First-principles data

crystal, symmetry, system, theory, remark, result, expt.
tantalum metal, Fd-3m, -, RPA@r2SCAN, -, energy relative to the Cccm phase 7.620 meV/atom, -
Ir7Ni, Fm-3m, -, PET-OMat-S (machine-learned potential), -, longitudinal wave velocity of the polycrystalline aggregate 5.139 km s⁻¹; transverse acoustic velocity v_T in polycrystalline form 2.920 km s⁻¹; Θ_D (elastic) 399.4 K, -
BaCu2O3, Cmmm, +1% equibiaxial strain in (001), DFT-r2SCAN, -, V/N 15.1 Å³/atom, -
MgZn5S6, C222, -, PET-MAD-S 1.6 (machine-learned potential), -, VRH shear modulus G 31.11 GPa; isotropic Young's modulus in the Voigt–Reuss–Hill (VRH) scheme 81.59 GPa; polycrystalline Poisson's ratio ν (Hill average) 0.311; longitudinal wave velocity of the polycrystalline aggregate 5.505 km s⁻¹; transverse acoustic velocity v_T in polycrystalline form 2.881 km s⁻¹; Θ_D (elastic) 353.0 K, -
CaInSbSe, R3m, -, DFT (LDA), doubtful, harmonic mean of the directional hole effective masses 0.161 mₑ, -
TaMoRuIr5, Pmm2, -, PET-OMAD-S (machine-learned potential), -, V/N 14.3 Å³/atom, -
Ag, R-3m, -, rev-vdW-DF2, -, computed energy band gap 0.00 eV, "Ag (Fm-3m): band gap = 0 eV (a metal, no gap)"
CaMg3La2Ir4, C222, -, DFT (LDA), -, electronic density of states near the Fermi level (within about 0.2 eV) 0.416 states/eV per atom, -
SrCa5Ir2O12, P1, -, DFT-r2SCAN, -, lattice constant a 6.584 Å; lattice parameter b 6.592 Å; lattice parameter c 6.601 Å; D_calc 5.020 g/cm³; average nearest-neighbor distance ⟨d_NN⟩ 2.062 Å, -
VRhPd6, P4/mmm, -, HSE12, -, computed energy band gap 0.00 eV, -
La3Pd4Si4, Immm, -, r2SCAN+SOC, -, electronic density of states near the Fermi level (within about 0.4 eV) 0.624 states/eV per atom, -
LiCa2AgCl6, R3, +1% equibiaxial strain in (0001), DFT-r2SCAN, -, V/N 24.7 Å³/atom, -
Ca2LiIn3Al4, P-4m2, -, DFT-PBEsol, -, ΔH_f -0.21 eV per atom, -
La2Cu2Au3, C2/m, under an applied pressure of 2 GPa, DFT-r2SCAN, -, 589 nm reflectivity 54.57 %; n at 589 nm 2.612; k (589 nm) 3.155; n at 193 nm 1.352; k (193 nm) 1.931, -
HfNb6C2N5, Imm2, under an applied pressure of 16 GPa, DFT-HSE06, -, electronic density of states near the Fermi level (within about 0.4 eV) 0.325 states/eV per atom, -
Cu2CdGeS3Se, Cm, -, DFT-r2SCAN, doubtful: two programs disagree under PBEsol, harmonic mean of the directional hole effective masses 0.303 mₑ, -